Calculations on a surface Ga atom (bonded to 3 N, and to Ru of the adsorbate; 0.3 Å above the adsorbate-free surface's top heavy atom) beside intact adsorbed RuCp2 on bare GaN(10-10) (coverage 1.01 per nm²) with r2SCAN ΔSCF on r2SCAN+rVV10 geometries (remark: its lab check passed, but had no case like this; partly dissociated, with a bond stretched by over 18%; its calibration, in a metal, may not carry over) yield a Ga 2p3/2 binding energy (referenced to the vacuum level of the adsorbate-free surface, calibrated to one measured line) of 1121.30 eV.
Calculations on a Ga atom (in C2H6GaO3; bonded to O and C, and to 2 O of the surface) of the adsorbed product of the step O-GaMe2* + O3 → O-GaMe(OOOMe)* (earlier: GaMe3 binds at O-H and loses Me as CH4) on hydroxylated (010) surface of β-Ga2O3 with OH densities of 5.8 nm⁻² (terminal) and 5.8 nm⁻² (bridging) (coverage 0.73 per nm²) with r2SCAN ΔSCF on r2SCAN+rVV10 geometries (remark: its lab check passed, but had no case like this; its calibration, in a metal, may not carry over; the product may have lower forms) yield a Ga 2p3/2 binding energy (referenced to the vacuum level of the adsorbate-free surface, calibrated to one measured line) of 1122.96 eV.